Calculated properties

Crystal & Symmetry & Case & Method & Remark & Result \\
\hline
O on S's site in free-standing monolayer WSSe (Janus 2H) & - & - & r2SCAN+rVV10 & not checked against measurements & E$_f$(q=0), references O$_2$ gas and α-S -1.24 eV \\
BN & F-43m & P on B's site, charge +2 & PBEsol & - & P self-force constant (same in all directions) 54.2 eV/Å² \\
gas-phase ion-pair formation e⁻ + Co(CO)(NO)(NCMe) → Co(CO)(NCMe)⁺ + NO⁻ + e⁻ & - & NCMe: acetonitrile & ωB97M-V//ωB97X-D3(BJ) & not checked against measurements; spin-contaminated & thermodynamic threshold (T = 0 K) 6.85 eV \\
H-covered Si(110) & - & reaction H* + H* → H2(g) (recombinative desorption) at two top atoms that surface each other across a trough (Ge-H and Ge-H), surface cell area 1.25 nm² & RPBE//r2SCAN+rVV10 & r2SCAN+rVV10 missed its lab check on barriers & reaction barrier 1.68 eV; reverse activation barrier measured from the adsorbed final state 0.26 eV \\
H_i in a melt-quenched a-InGaZnO$_4$ model, dT/dt = -270 K/ps during the quench & - & number of atoms: 168, sample index: 7, Fermi level: CBM, reference: ½H$_2$ & HSE06 & a learned potential made the glass; not checked against measurements; includes a lasting rearrangement of the glass & formation energy E$_f$ at the most favorable site for OH with two neighboring trapped electrons at charge -1 0.37 eV \\
gas-phase reaction ZrCp2Cl2 + NH3 → ZrCp2Cl(NH2) + HCl & - & - & CCSD(T)//PBE0-D3(BJ) & not checked against measurements & enthalpy of reaction at 298 K 94.9 kJ mol⁻¹ \\
gas-phase dissociative ionization e⁻ + Htriaz → (CH3)2CHNNNH⁺ + iPr + 2 e⁻ & - & parent molecule: 1,3-diisopropyltriazene & B2GP-PLYP-D3(BJ)//ωB97X-D3(BJ) & this method's mean absolute error is over its lab check's limit & thermodynamic threshold (T = 0 K) 10.14 eV \\
Cl-loss channel forming HfCl$_2$(NH$_2$)⁻ in DEA to gaseous HfCl$_3$(NH$_2$) & - & - & ωB97M-V//ωB97X-D3(BJ) & not checked against measurements & thermodynamic threshold (T = 0 K) 4.35 eV \\
pyrrole adsorbed on amorphous Si3N4 with 4.3 NH2 and 4.3 NH per nm² & - & non-dissociative adsorption, θ = 0.86 nm⁻² & r2SCAN+rVV10 & one small patch, and a learned potential made the glass; the surface is metastable, as it has a lower form & surface distortion energy 0.08 eV; adsorbate preparation energy 0.02 eV; interaction energy between the deformed adsorbate and the deformed surface -0.89 eV; nonlocal dispersion contribution to the adsorption energy -0.29 eV \\
the aqueous reaction H3PO4 + Si(OH)3(OAl(OH)2(H2O)) → P(O)(OH)2(OAl(OH)2(H2O)) + Si(OH)4 & - & undissociated molecules at 1 mol/L in pure water, no explicit solvent & ωB97M-V/SMD//B3LYP-D4 & checked against only a few measurements & Gibbs free energy of reaction at 25 °C -21.4 kJ mol⁻¹; Δ$_r$E (electronic) -22.0 kJ mol⁻¹ \\
bond scission of adsorbed COOH that gives CO$_2$* and H* on ruthenium (10$\bar{1}$5) & - & - & harmonic transition-state theory on optB88-vdW//rev-vdW-DF2 & the same calculation in rev-vdW-DF2 missed its lab check on barriers & log10(k$_f$/s⁻¹) at 200 °C 6.6; log10(k$_f$/s⁻¹) at 300 °C 7.7; log10(k$_f$/s⁻¹) at 400 °C 8.6; log10 of the site-normalized backward rate constant in s⁻¹ at unit coverages, 300 °C 2.1 \\
O-site N in amorphous In-Zn mixed oxide ([In]:[Zn] = 1:1) & - & O site originally coordinated by three Zn at 1.97, 1.98 and 2.02 Å and one In at 2.21 Å & r2SCAN & a learned potential made the glass; not checked against measurements, and a related check on crystals missed; a single hole may be bound too weakly; one site in one model & correlation energy U 0.33 eV \\
wurtzite GaN doped with 4.17% Gd on the cation sites & - & zero stress, one Ga$_{46}$Gd$_2$N$_{48}$ special quasirandom structure (SQS), single-domain & r2SCAN & the same calculation in r2SCAN+rVV10 missed its lab check & piezoelectric tensor component d$_{33}$ 3.1 pm/V; piezoelectric tensor component d$_{31}$ -1.6 pm/V; piezoelectric tensor component d$_{15}$ -3.3 pm/V; effective piezoelectric coefficient d33,f of a clamped film along c 2.22 pm/V \\
SiC & F-43m & Ti on Si's site at the extrinsic stacking fault on (111), charge 0 & HSE06 on r2SCAN geometries & not checked against measurements & E$_{seg}$ at the site nearest the fault plane, negative for binding -0.084 eV \\
zinc-blende AlP & F-43m & As on Al's site, neutral, 1e20 defects/cm³ & HSE06 (partly with r2SCAN force constants) + T-matrix and Boltzmann transport & the same calculation in r2SCAN missed its lab check; from a small supercell, whose images affect the defect strongly & k$_L$ (T = 300 K, boundary scattering length 20 nm) 10.0 W/mK; k$_L$ (T = 300 K, boundary scattering length 100 nm) 17.8 W/mK; k$_L$ (T = 300 K, boundary scattering length 1000 nm) 25.5 W/mK \\
OH adsorbed on Si-terminated tetragonal MoSi2(112) precovered with 7.3 O per nm² & - & 1.24 nm² cell & rev-vdW-DF2 & the surface itself rearranges; the layer rearranges into a lower form than its reference; the layer has a lower arrangement that the search missed; may include a further rebuilding of the surface & d(O_ads–Si_surf), shortest 1.84 Å; d_O–H of the adsorbed species 0.98 Å \\